First-principles data

| compound | system | method | remark | vibrational frequency in the harmonic approximation [1/cm] | harmonic frequency ω of the deuterated analog (D for H) [1/cm] |
|---|---|---|---|---|---|
| α-cristobalite SiO2(101) with 4.9 single silanols per nm² | band of the O-H stretch of weakly hydrogen-bonded OH bonded to Hf and Si (one mode per cell) at the reacting site after the step O-HfI3* + NH3 → O-HfI2(NH2)* + HI (earlier: HfI4 binds at O-H and loses I as HI), 1.6 nm² cell | r²SCAN+rVV10 | such values missed their lab check in r2SCAN+rVV10; the product may have lower forms | 3649 | 2656 |